DFT results

According to MACE-MPA-0 (machine-learned potential), the Ti-Fe-Pd compound TiFe₄Pd in F-43m has a formation energy from the elements of -0.17 eV/atom.
At the r2SCAN level, the Zr-Rh-Fe-Co compound Zr₃Rh₆Fe₂Co in C2/m (remark: not the ground state; doubtful) shows a formation energy from the elements of -0.58 eV/atom.
At the RPA@r²SCAN level, Mg₄ZnCdO₆ (magnesium zinc cadmium oxide) in C2/m shows a formation energy from the elements of -2.48 eV/atom.
According to PBEsol, Ba4TlIn3Sb4 in Cm has a formation energy from the elements of -0.69 eV/atom.
At the MACE-MPA-0 (machine-learned potential) level, the Hf-Cu-Ni-Al compound HfCuNiAl in P6₃mc shows a formation energy from the elements of -0.50 eV/atom.
According to rVV10, Hg8SeTe7 in P3m1 (remark: doubtful: it includes the strain energy of another functional's geometry) has a formation energy from the elements of -0.03 eV/atom.
At the PBEsol level, the Sc-Pd-Cu compound ScPd₂Cu in P4/mmm shows a formation energy from the elements of -0.71 eV/atom.
According to TM, BaTl₂Se₄ (barium thallium selenide) in Cccm has a formation energy from the elements of -0.79 eV/atom.